Calculated properties

NiAs-type NiS (10-10) (slab thickness = 9.0 Å) was studied in LDA, where its workfunction equals 5.40 eV. Within PBEsol+D3, the (010) surface of LiB2C4 in Amm2 (7.9 Å film) is found to have a workfunction of 5.75 eV. Within PBEsol, the (11-20) surface of HfZr3N4 in P-6m2 (7.9 Å film) is found to have a workfunction of 3.84 eV. Within vdW-DF, Ti2CN (11-20) in R-3m (slab thickness = 9.1 Å) is found to have a workfunction of 3.41 eV. Within LDA, P_Se (site 3 of 3) in a sheet of ordered Sb2Se1.5Te1.5 (substituted fraction x = 1/6) (remark: doubtful) is found to have a workfunction of 5.17 eV. The (110) surface of Fe2CoNi in Pmmm (6.1 Å film) was studied in PBEsol, where its workfunction equals 5.00 eV. Within r2SCAN, the (0001) surface of W3Re in R-3m (4.5 Å film) is found to have a workfunction of 4.09 eV. WP (11-20) in P-6m2 (slab thickness = 6.4 Å) was studied in revPBE, where its workfunction equals 4.40 eV. full-Heusler VCo2Si (110) (slab thickness = 8.0 Å) was studied in PBE, where its workfunction equals 4.67 eV. The (001) surface of ZrGaH3 in Cmcm (5.5 Å film) was studied in LDA, where its workfunction equals 4.49 eV. ZrTa2C3 (11-20) in P-3m1 (slab thickness = 9.6 Å) was studied in r2SCAN, where its workfunction equals 3.61 eV. V_S⁰ (next to 3 Hf) in a sheet of Hf2ZrS6 (periodic cell with 27 atoms) was studied in PBE, where its workfunction equals 4.96 eV. The (010) surface of CuSn4 in Ccce (6.0 Å film) was studied in PBE, where its workfunction equals 3.77 eV. rutile HfO2 (110) (slab thickness = 3.5 Å) was studied in r2SCAN, where its workfunction equals 5.91 eV. Experiment gives HfO2 (phase not stated) a work function of 2.82 eV (apparent (Richardson) work function, above 1500 K, thermionic emission). Within rSCAN, NbAs2 (100) in C2/m (slab thickness = 12.3 Å) is found to have a workfunction of 4.88 eV. Within optB88-vdW, a nanosheet of VBr3 in R-3 (1-layer slab) is found to have a workfunction of 5.63 eV.